Calculations on Nb<sub>2</sub>Pt<sub>3</sub>S<sub>6</sub>Se<sub>4</sub> in No. 156 with rev-vdW-DF2 yield a density of states within about 0.4 eV of the Fermi level of 0.339 states/eV per atom.
With HSE06, we obtain for HfIrAg in No. 63 (keeping the HfIrCu lattice) a density of states within about 0.2 eV of the Fermi level of 0.320 states/eV per atom.
With r²SCAN, we obtain for Ni<sub>3</sub>Cu<sub>2</sub>Ga in No. 65 an energy of formation of -0.15 eV per atom.
Calculations on ordered Sn<sub>0.2</sub>Ge<sub>0.7</sub>Si<sub>0.1</sub> in No. 8 with PET-OMAD-S (machine-learned potential) yield a lowest optical phonon at the zone centre (negative if imaginary) of 41.38 cm⁻¹.
Calculations on HfCr<sub>3</sub>C<sub>2</sub>N<sub>2</sub> in No. 166 with PET-OMat-S (machine-learned potential) (remark: not the ground state) yield a lowest optical phonon at the zone centre (negative if imaginary) of -93.59 cm⁻¹.
Calculations on DyZnSi in No. 187 with WC yield a density of states within about 0.2 eV of the Fermi level of 5.752 states/eV per atom, a mean Fermi velocity of 0.460 10⁵ m/s, a spin polarisation near the Fermi level of -92.75 % and a largest spin moment on one atom of 4.772 μB.
With PBEsol, we obtain for Sn<sub>8</sub>Si<sub>7</sub>C in No. 160 an energy of formation of 0.31 eV per atom.
Calculations on CrFeNi<sub>6</sub> in No. 123 with PET-OMat-S (machine-learned potential) yield a lowest optical phonon at the zone centre (negative if imaginary) of 151.9 cm⁻¹.